Simulation summary

* Al3GaP2As2 (space group Amm2), neutral As vacancy (VAs), cell size N_atoms = 32: DFT (r2SCAN) cell spin magnetic moment 0.998 Bohr magnetons, maximum spin magnetic moment on a single atom 0.070 Bohr magnetons
* LiRhF6 (space group R-3), Ir substituting for Rh, 1 in 4: DFT (r2SCAN) DOS spin polarization near EF -98.66 %, cell spin magnetic moment 8 Bohr magnetons, maximum spin magnetic moment on a single atom 1.452 Bohr magnetons
* AlGaP2 (space group P21/m), neutral antisite Ga on the Al sublattice (GaAl), 32-atom cell, chemical potentials of the pure elements: DFT (PBEsol) formation enthalpy 0.07 eV
* LiNbO3-type ZnGeO3: GW (G0W0 from HSE06) calculated largest energy gap near the Fermi level 4.521 eV, calculated energy of the lowest unoccupied state relative to the highest occupied state 4.521 eV